At the optB88-vdW level, a sheet of Ta3S5Te [Cm] (2 layers) (remark: doubtful) shows a work function Φ of 5.51 eV.

According to DFT (PBEsol), BaSrSi2N4 [Cmc2_1] has an average nearest-neighbor distance around Sr (CN = 6) of 2.786 Å.

According to DFT-LDA, ZrGe2O6 [C222] has a computed band gap of 3.74 eV.

According to DFT (PBE), a (1 0 0) slab of In5P4As [I-4m2] (6.4-Å-thick slab) has an EA of 4.47 eV.